HfO2 [Pca21], vacancy of Hf, charge -1, spin 1/2, about C1 symmetry, nucleus: Hf with 7 O at 2.08 to 2.29 Å, 2.97 Å from the atom with the most spin / HSE06 (remark: the state is in doubt; the electron may be partly the host's own) / Voronoi atomic spin population ρ: 0.008 electrons / s-orbital spin population in the atom's PAW sphere: 0.001 electrons / p-orbital spin population in the atom's PAW sphere: 0.002 electrons / d-projected spin magnetization within the atom's PAW sphere: 0.004 electrons
beta-carborundum, N_C-Vac_Si pair, 3C polytype, charge 0, spin 3/2, about C3v symmetry, nucleus: Si with 4 C at 1.84 to 1.90 Å, 1.84 Å from the atom with the most spin, mean of 3 alike / r2SCAN on HSE06 geometries (remark: a state with opposed spins is lower; not HSE06's ground state) / Voronoi atomic spin population ρ: 0.007 electrons
diamond cubic elemental silicon, Sb_Si-Vac_Si pair, charge 0, spin 1/2, about Cs symmetry, nucleus: Si with 4 Si at 2.36 Å, 3.83 Å from the atom with the most spin / DD-PBE0 on HSE06 geometries (remark: the ground state is unsure) / Voronoi atomic spin population ρ: 0.038 electrons
α-quartz SiO2 [P3221], C on Si's site next to Ge on Si's site, charge +1, spin 1/2, about C1 symmetry, nucleus: Si with 4 O at 1.61 to 1.62 Å, 3.49 Å from the atom with the most spin / HSE06 / Voronoi atomic spin population ρ: 0.000 electrons
β-Si3N4 [P63/m], vacancy of N next to interstitial H, charge -3, spin 1/2, on the N site with 3 Si at a mean 1.74 Å, about Cs symmetry, nucleus: Si with 4 N at 1.71 to 1.75 Å, 5.01 Å from the atom with the most spin, mean of 2 alike / r2SCAN on HSE06 geometries / Voronoi atomic spin population ρ: 0.015 electrons